DFT results

Task: estimate the r²SCAN+rVV10 on rescaled r²SCAN geometries result for the bound He–vacancy pair, with the vacancy on the N site, in dititanium nitride (P4_2/mnm) (helium with 4 Ti in its first coordination shell) (remark: not checked against measurements).
Answer: binding energy E_b between the vacancy and the He interstitial (zero-point vibrations omitted, positive if binding is favourable) 0.40 eV and He–vacancy binding energy (relative to interstitial He, positive for attraction, with r2SCAN ZPE correction) 0.39 eV